Simulation summary

| formula | system | functional | remark | initial-state O 1s core-level shift (CLS) from the mean O binding energy in the defect-free film [eV] | initial-state ΔBE(O 1s) vs. the same atom without the defect [eV] |
|---|---|---|---|---|---|
| InGaZnO4 (amorphous) | O atom (bonded to 1 In and 2 Zn; 3.79 Å from the defect) at interstitial H (charge +1; as a hydroxyl; nearest metals In at 2.5 Å, Ga at 2.5 Å, Zn at 2.5 Å, In at 2.5 Å and In at 3.0 Å) | r2SCAN | not checked against measurements; a learned potential made the glass; without the cell's charged background, about 0.2 eV higher per unit of positive charge; with the core hole its sign may differ | -0.46 | 0.30 |